Simulation summary

Within a mean-field microkinetic model on rev-vdW-DF2 (worse than guessing on published processes), thermal ALD of CoSi2 on Si-terminated CoSi2(111) from CoCp(CO)2, then Si3H8 (doses: 10 Pa for 2 s then 100 Pa for 10 s, with 5 s purges) (remark: this model missed its lab check; growth from the precursor alone may be false; the model has no sink for the precursor's carbon, so any that stays limits growth; no growth of CoSi2, with solid C favoured; that may be false, as this functional puts deposition too far uphill) is found to have a net Co growth per cycle (400 °C) of 0.044 atoms/nm² and a net Si growth per cycle (400 °C) of 0.087 atoms/nm².
Within a mean-field microkinetic model on r²SCAN+rVV10//rev-vdW-DF2 (worse than guessing on published processes), the thermal ALD cycle Co(CO)$_{3}$(NO) → purge → SiH$_{3}$CH$_{3}$ → purge for CoSi on the Co/Si-terminated (100) surface of CoSi (doses: 10 Pa for 2 s then 100 Pa for 10 s, with 5 s purges) (remark: this model missed its lab check; growth from the precursor alone may be false; the model has no sink for the precursor's carbon, so any that stays limits growth; saturation is unsure, as dense layers rebuild the surface; the slab's lower magnetic state isn't used; self-limited growth, off the film's composition, with solid Si3N4 favoured; the precursor alone deposits more if its residues can form a compound) is found to have a net Co growth per cycle (200 °C) of 0.54 atoms/nm² and a net Si growth per cycle (200 °C) of 1.1 atoms/nm².